DFT results

Formula, Space group, Functional, Result
Sc2Hf5Nb3C10 (71-1) surface, "C2/m, No. 12", r²SCAN, surface energy 1.68 J/m2
Lu6MgPt7, R-3, MS2, density 15.23 g/cm³; states at Fermi level 0.45 per eV per atom
MgZr2O5, "Cmcm, No. 63", HSE, calculated band gap 6.03 eV
CuB24N24, "P-31m, No. 162", r2SCAN+D4, density 2.54 g/cm³